Computed values

We ran DFT (r2SCAN) on Ti₇TcO₈(SO₄)₈ (P1) and found that its largest local moment is 1.42 μ_B, its net magnetization is 0.00 T and its FM stabilisation energy against the most favourable competing order is -3 meV per magnetic atom. When Sc6Pt5Ga (Cmmm) is calculated with DFT (r2SCAN), the compression modulus is 132 GPa. We ran DFT (r2SCAN) on ordered Mg₀.₅Cd₀.₅GeP₂ (I4̄) and found that its magnetic moment is 0.00 Bohr magnetons per atom. We ran an optimally tuned hybrid (PBE-based, with a spin-orbit correction) on rock-salt ZnO and found that its calculated energy difference ΔEg between the smallest direct and fundamental band gaps using the optimally tuned (OT) hybrid is 1.21 eV.